Calculated properties

With r2SCAN, we obtain for NiBaGe2 [Cmcm, no. 63] (remark: without LO-TO splitting) a highest zone-center phonon frequency of 223 cm⁻¹.
With OFR2, we obtain for Ni2CoRu5 [I4/mmm, no. 139] (P = 8 GPa) a theoretical band gap of 0.00 eV.
With rev-vdW-DF2, we obtain for CaSbTe3 [R-3, no. 148] a formation energy of -0.54 eV per atom.
With r2SCAN, we obtain for Ta3MnB4 [Pmm2, no. 25] a density of states within about 0.2 eV of the Fermi level of 0.262 states/eV per atom, a spin polarisation near the Fermi level of 29.46 % and a largest spin moment on one atom of 2.778 μB.
With PBEsol, we obtain for Mo3TaO8 [R-3, no. 148] (using the TaRu3O8 cell parameters) a density of states within about 0.4 eV of the Fermi level of 0.494 states/eV per atom and a spin polarisation near the Fermi level of 19.02 %.
With HSE06, we obtain for Al6Cu3Rh [P3m1, no. 156] (remark: without LO-TO splitting) a highest zone-center phonon frequency of 367 cm⁻¹.
With HSEsol, we obtain for a two-dimensional crystal of InCl3 an ionization potential of 9.17 eV.
With PBEsol, we obtain for ordered Hf1.5Ti0.5Cu [Amm2, no. 38] a density of states within about 0.2 eV of the Fermi level of 0.557 states/eV per atom.
With LDA, we obtain for Co3RuNbTa [R3m, no. 160] a density of states within about 0.2 eV of the Fermi level of 1.581 states/eV per atom and a largest spin moment on one atom of 0.000 μB.
With LDA (VWN), we obtain for Co5Ge2Si3 [P2/m] a net magnetic moment of 0.17 μB per atom.
Calculations on Sn4ZnCu3La2 [P-4m2, no. 115] with r2SCAN yield a lattice constant a of 4.508 Å, a lattice constant c of 10.76 Å, a density of 7.661 g/cm³, a mean distance to the nearest neighbour of 2.760 Å, a shortest distance from Cu to its first shell of neighbours of 2.535 Å and a longest distance from Cu to its first shell of neighbours of 2.674 Å.
With SOGGA, we obtain for InAlBaPo4 [P4222, no. 93] a volume of 36.4 Å³ per atom.